Calculated properties

1. bare W(110) versus amorphous SiO2 with 4.1 OH per nm², initial uptake of bis(cyclopentadienyl)dimethylhafnium after the inhibitor aniline (100 Pa; a layer with a one-molecule gap in each cell wherever it stays), precursor at 10 Pa: transition-state theory on r2SCAN+rVV10 (no better than guessing on published processes) (remark: this method missed its lab check on sticking probabilities; first steps on ideal surfaces, not a film's selectivity; one patch of a glass that a learned potential made; the limits are for a further step that takes 1 s or no time; the slab has a lower form; this approach missed its lab check on selectivity; uptake on W(110) is rough) lower bound on log10 of the ratio of uptake rates, W(110) to SiO2, at 250 °C -6.3, lower bound on log10 of the ratio of uptake rates, W(110) to SiO2, at 350 °C -8.2, upper end of the range of log10(rate on W(110) / rate on SiO2) for uptake at 250 °C 0.0, upper end of the range of log10(rate on W(110) / rate on SiO2) for uptake at 350 °C 0.3